Simulation summary

TiTaW (P3m1), (11-20) surface, 11.3 Å film
functional: GGA-PBEsol
surface energy σ: 2.64 J m⁻²

Ga7P6Sb (R3m), neutral Ga vacancy (site 6 of 7), 42-atom cell
functional: r²SCAN
remark: doubtful
total magnetization of the cell: 1.001 Bohr magnetons
largest single-site spin moment (m_max): 0.129 Bohr magnetons

Pd3Ag5 (No. 65), neutral antisite palladium on the silver sublattice (site 3 of 3), 32-atom supercell, Ag-rich conditions
functional: HSE
remark: doubtful: it includes the strain energy of another functional's geometry
formation energy: 0.25 eV

PtZn3 (Pmmn), Pd substituting for Pt, 1 in 8
functional: N12
remark: doubtful: it includes the strain energy of another functional's geometry
ΔE_sub: 0.19 eV

Ba2Pd3In (No. 166), neutral interstitial nitrogen, 24 atoms/cell
functional: HSE
DOS within ~0.4 eV of EF: 0.374 states/eV per atom

IrPt3Ge4 (No. 6), neutral antisite iridium on the platinum sublattice (site 2 of 3), 32 atoms/cell
functional: r2SCAN+SOC
DOS within ~0.4 eV of EF: 0.254 states/eV per atom

Ti2VC3 (No. 139)
functional: GGA-PBEsol
calculated band-gap energy: 0.00 eV

FeRhPdZn (No. 216), (110) facet, 6.3 Å thick film
functional: GGA-PBEsol
work function Φ: 4.84 eV

K2YBiS4 (No. 10), neutral antisite yttrium on the potassium sublattice (site 2 of 2), 32 atoms/cell
functional: GGA-PBEsol
remark: doubtful
total magnetization of the cell: 0.288 Bohr magnetons
largest single-site spin moment (m_max): 0.053 Bohr magnetons

TaPd9Sb2 (No. 123)
functional: PET-OMat-S (machine-learned potential)
C44: 34.46 GPa
polycrystalline Poisson's ratio ν (Hill average): 0.375

InAl5N3P3 (No. 156), antimony atom occupying a phosphorus lattice site (next to 3 Al and 1 In), 1 out of 12
functional: GGA-PBEsol
DOS within ~0.4 eV of EF: 0.137 states/eV per atom

ordered W0.75Mo0.25Se0.75Te1.25 (No. 156), bismuth atom occupying a tungsten lattice site (next to 6 Se), 1 out of 9
functional: PET-OMat-S (machine-learned potential)
remark: doubtful: it includes the strain energy of another functional's geometry
ΔE_sub: 2.73 eV